A neutral H interstitial defect (H_i) in monoclinic Cd4SSe3 (C2/m, no. 12) (32-atom cell) was studied in HISS, where its near-Fermi-level density of states (DOS, window half-width ≈ 0.4 eV) equals 0.066 states/eV per atom.

A neutral N-site vacancy (V_N) in monoclinic W2MoN3 (tungsten molybdenum nitride) (C2, no. 5) (36-atom cell) was studied in DFT (PBEsol), where its near-Fermi-level density of states (DOS, window half-width ≈ 0.4 eV) equals 0.477 states/eV per atom.

RuCo2Ga4 (I4/mmm) was studied in r2SCAN meta-GGA (remark: doubtful: two programs disagree under PBEsol), where its near-Fermi-level density of states (DOS, window half-width ≈ 0.4 eV) equals 0.352 states/eV per atom and its maximum local spin moment equals 0.570 μ_B.

Within DFT (PBEsol), a Sn-on-Al substitution (Sn_Al) in hexagonal YScPt4Al2 intermetallic (P-6m2, no. 187) (1 in 8) is found to have a near-Fermi-level density of states (DOS, window half-width ≈ 0.4 eV) of 0.499 states/eV per atom.